Calculated properties

## eta-AuSn4 (No. 68), +1.6% uniaxial deformation along [001]
HSE06 hybrid DFT results
density of states within about 0.2 eV of the Fermi level: 0.395 states/eV per atom
energy relative to the unstrained cell: 1.322 meV/atom
uniaxial stress, positive in tension: 1.104 GPa

## cubic GaBi (No. 225)
DFT (PBEsol) results
density of states within about 0.2 eV of the Fermi level: 0.567 states/eV per atom
mean Fermi velocity: 12.52 10⁵ m/s